{"formula": "In2GeTe", "sg": "I-42d, No. 122", "case": "(001) in-plane biaxial strain of -0.8%", "xc": "SG4", "mean atomic volume [Å³ per atom]": 31.9}
{"formula": "ordered RuAs1.5P0.5", "sg": "Pm, No. 6", "xc": "PBEsol", "mean atomic volume [Å³ per atom]": 16.0}
{"formula": "In2STe2", "sg": "I41md", "xc": "PBEsol", "remark": "doubtful", "total (electronic + ionic) dielectric constant": 9.5}
{"formula": "Mg2Ge3O8", "sg": "C2/m, No. 12", "xc": "PBEsol", "total (electronic + ionic) dielectric constant": 10.0}
{"formula": "Sr2MnTeO6", "sg": "Fm-3m", "xc": "r2SCAN", "remark": "not the ground state", "calculated energy band gap [eV]": 0.50}
{"formula": "Ti5Ni3", "sg": "P4/mmm, No. 123", "xc": "EAM (force field)", "remark": "without LO-TO splitting", "top zone-centre optical mode [cm^-1]": 279}
{"formula": "LaCd5", "sg": "P6/mmm, No. 191", "xc": "PET-OMat-S (machine-learned potential)", "heat of formation [eV atom⁻¹]": -0.23}
{"formula": "Zn2Sn2SbP3", "sg": "C2, No. 5", "xc": "PBEsol", "arithmetic mean of the Voigt and Reuss shear moduli [GPa]": 35.36, "polycrystalline Young's modulus (Hill) [GPa]": 89.76, "max. Γ phonon freq. (computed cell) [cm^-1]": 330.9, "alloy formation enthalpy from the I-42d parent compounds ZnSnP2 and ZnSnSb2 [meV atom⁻¹]": 28.39, "VRH Poisson's ratio": 0.269, "polycrystalline longitudinal sound velocity [km/s]": 4.732}
{"formula": "BaMgAg2Zn", "sg": "Imm2", "xc": "HISS", "N(E) within ~0.2 eV of EF [states/eV per atom]": 0.411}
{"formula": "SrPt3Al2", "sg": "P6/mmm, No. 191", "xc": "HISS", "lowest optical-branch frequency at the BZ center (negative for an imaginary mode) [cm^-1]": 49.01}
{"formula": "InGa2P2As", "sg": "I-4m2, No. 119", "case": "at 0.5 GPa", "xc": "r2SCAN", "(V − V0)/V0 [%]": -0.620}
{"formula": "RbTaF6", "sg": "Fm-3m, No. 225", "xc": "r2SCAN", "crystallographic density Dx [g/cm^3]": 3.005, "mean nearest-neighbour distance [angstrom]": 2.020, "lattice parameter a [angstrom]": 9.438}